DFT results

Formula & Case & Method & Remark & log10 of the rate constant for non-dissociative desorption in s⁻¹ at 150 °C \\
\hline
amorphous HfO2 with 6.7 OH per nm² & HfCl4 adsorbed on a full inhibitor layer of p-toluidine (bound by toluidine + OH* → C7H8N* + H2O; 4.2 per nm²), 1.19 nm² cell & transition-state theory on ωB97M-V//r²SCAN+rVV10 & not checked against measurements; one patch of a glass that a learned potential made; with estimated vibrations & 12.4 \\